First-principles data

According to r2SCAN meta-GGA, a Sr dopant on a Ba site (4-fold site) in Ba₅As₂ (space group C2/c) (5% Sr) has a density of states N(E) averaged over approximately E_F ± 0.4 eV of 0.838 states/eV per atom. According to GGA-PBEsol, Mg4CoIr3Sn4 (space group I-42m) has an E_form of -0.29 eV/atom. At the r2SCAN meta-GGA level, the (101̄0) face of Sc₂RuAl₃ (space group P6₃/mmc) (9.1 Å film) shows a density of states N(E) averaged over approximately E_F ± 0.2 eV of 0.727 states/eV per atom. At the HSE03 level, the (100) face of RaMnSbF (space group P4/nmm) (9.0 Å film) (remark: not the ground state) shows a net spin moment of 0.97 μB/atom. At the HISS level, the (11-20) surface of Hg3ZnTe4 (space group R3m) (6.8 Å film) shows a theoretical min. direct gap of 1.847 eV. According to HSE06 hybrid DFT, a (100) film of BaNi2Si (about 10 Å thick, with La for the outermost Ba) has a theoretical bandgap of 0.00 eV. According to BEEF-vdW, a (001)-cut slab of TaPt₂ (about 10 Å thick, with Ag for the outermost Pt) has an E_vac − E_F of 5.02 eV. According to GGA-PBEsol, a W dopant on an Al site in rhombohedral LaAlO₃ (space group R3̄c) (1 in 8) has a total magnetic moment per cell of 3 Bohr magnetons. At the r2SCAN+D3(BJ)+SOC level, the (001) face of Mg₅Pt₂ (space group C2/c) (3.7 Å film) shows a theoretical bandgap of 0.00 eV. According to r2SCAN meta-GGA, the (001) surface of NpS (space group Fm-3m) (8.1 Å film) has an E_vac − E_F of 2.38 eV. According to HISS, the (100) face of HfSi₂C₃ (space group Imm2) (4.8 Å film) has an IP of 4.83 eV. According to GGA-PBEsol, a Ga dopant on a Ni site (site 2 of 2) in NiWO₄ (space group C2/m) (1 in 4) has a total magnetic moment per cell of 5 Bohr magnetons and a maximum atom-resolved spin moment of 1.417 Bohr magnetons. At the GFN1-xTB (tight binding) level, AgClBr2 (space group C2/m) shows a mean atomic volume of 29.2 A^3/atom. According to HSE06+D3, BiTe₂Br₄ (space group P1̄) has a theoretical min. direct gap of 1.613 eV. At the r2SCAN+D3(BJ) level, the (100) face of Cu₂AlTeSe₂ (space group Cmc2₁) (17.7 Å film) shows a theoretical bandgap of 0.00 eV. According to HSE06 hybrid DFT, the (101̄1) face of V₇W₆ (space group R3̄m) (12.6 Å film) has an E_vac − E_F of 4.24 eV. At the SCAN level, a neutral Ni-on-Nb antisite in Nb2Ni3Si (space group R-3m) (24-atom cell) shows a density of states N(E) averaged over approximately E_F ± 0.4 eV of 0.946 states/eV per atom. According to PBEsol+D3(BJ), ordered LaAs₀.₅Sb₀.₅ (space group P4/mmm) has a theoretical bandgap of 0.00 eV. According to SOGGA, a Se dopant on a Sn site in Cu₂SnTe₃ (space group Cm) (1 in 5) has a density of states N(E) averaged over approximately E_F ± 0.4 eV of 0.353 states/eV per atom. At the BLYP level, ordered ZrIn₀.₅Al₀.₅ (space group I4̄m2) shows a density of states N(E) averaged over approximately E_F ± 0.2 eV of 0.611 states/eV per atom and a mean magnitude of the group velocity on the Fermi surface of 3.055 10⁵ m/s. At the DFT-LDA level, a neutral Se-on-Te antisite (site 3 of 3) in Hf2TaSe3Te3 (space group P3m1) (36-atom cell, from the pure elements) (remark: doubtful: it includes the strain energy of another functional's geometry) shows an E_form of -0.76 eV. According to SCAN+rVV10, ordered CdSe₀.₅Te₀.₅ (space group P4/nmm) has a density of states N(E) averaged over approximately E_F ± 0.2 eV of 0.246 states/eV per atom. At the SOGGA level, a neutral Sb self-interstitial in RbSbS₂ (space group P1̄) (32-atom cell, from the pure elements) (remark: doubtful: it includes the strain energy of another functional's geometry) shows an E_form of 1.77 eV. According to mBEEF, a Co dopant on a Pt site (next to 4 Al, 4 Ni and 4 Pt) in Pt₄Ni₃Al₂ (space group C2/m) (1 in 16) has a degree of spin polarisation around E_F of -32.89 %, a total magnetic moment per cell of 10.56 Bohr magnetons and a maximum atom-resolved spin moment of 1.686 Bohr magnetons.